DFT results

Task: estimate the DFT-PBEsol result for Zr$_5$C$_2$N$_3$ in R$\bar{3}$m (-3% biaxial strain in the (0001) plane).
Answer: average DOS within approximately ±0.2 eV of the Fermi level 0.246 states/eV per atom, total energy per atom referenced to zero strain 37.36 meV/atom and mean in-plane normal stress in the tension-positive convention -16.77 GPa

Q: What does DFT-PBE give for SnSi3C2Ge2 in Cm?
A: The average DOS within approximately ±0.2 eV of the Fermi level is 0.252 states/eV per atom.

Task: estimate the DFT-PBEsol result for a sheet of Pd5AlI2 (+1.5% uniaxial strain in its plane, at right angles to a shortest lattice vector, other dimensions held).
Answer: average DOS within approximately ±0.2 eV of the Fermi level 0.333 states/eV per atom, total energy per atom referenced to zero strain 1.085 meV/atom and uniaxial stress (tension positive) 1.163 N/m

Q: What does DFT-PBE give for Zn$_2$NiTe$_3$ in Imm2?
A: The average DOS within approximately ±0.2 eV of the Fermi level is 0.718 states/eV per atom.

Task: estimate the PW91 result for bcc antimony.
Answer: average DOS within approximately ±0.2 eV of the Fermi level 0.606 states/eV per atom and ⟨v$_F$⟩ 14.46 10⁵ m/s

Task: estimate the DFT-PBEsol result for MnRuCo2Pb2 in P-3m1 (-0.75% uniaxial strain along [1-100]).
Answer: average DOS within approximately ±0.2 eV of the Fermi level 0.561 states/eV per atom, spin polarization near E$_F$ 23.70 % and highest spin magnetic moment among all atomic sites 3.477 μB

Q: What does DFT (r2SCAN) give for Cd2LiGe in F-43m?
A: The average DOS within approximately ±0.2 eV of the Fermi level is 0.356 states/eV per atom and the ⟨v$_F$⟩ is 9.926 10⁵ m/s.

Q: What does DFT-PBE give for CaZn2Sb2 in P-3m1 (at 0.5 GPa)?
A: The average DOS within approximately ±0.2 eV of the Fermi level is 0.040 states/eV per atom.